First-principles data

Compound, Symmetry, Method, Remark, Energy of formation [eV per atom]
ordered Hf0.5Zr0.5N, No. 12, r2SCAN+rVV10, doubtful: it includes the strain energy of another functional's geometry, -2.0
Pd3AuCu4Sn4, No. 107, LDA, doubtful: it includes the strain energy of another functional's geometry, -0.2